Compound; System; Theory; Remark; Energy of the transition state relative to the neutral passivated site alone and a hole at the valence edge of In0.5Ga0.5As [eV]
As_2O≡Ga• near Al₂O₃ on cation-terminated In₀.₅Ga₀.₅As(001); 0.5 Å into the In0.5Ga0.5As from interface 1, the upper cation-terminated (001) face of In0.5Ga0.5As against Al2O3, total charge +1, reaction: Ga-H → bare Ga + H in a nearby bond; HISS; "one path at one site in one model; the bonds that change differ from those named; a higher saddle may be missing; not checked against measurements"; 1.56